First-principles data

Compound  Symmetry  Method  Result
Ba3MgO  Pm-3m  optB88-vdW  average DOS within approximately ±0.2 eV of the Fermi level 0.996 states/eV per atom; modulus of rigidity (Hill average) 12.69 GPa; E_Hill 33.32 GPa; C11 38.44 GPa; C12 25.39 GPa; C44 19.76 GPa
WMn2Si  Fm-3m  BLYP  average DOS within approximately ±0.2 eV of the Fermi level 0.417 states/eV per atom; avg. Fermi velocity v_F 2.285 10⁵ m/s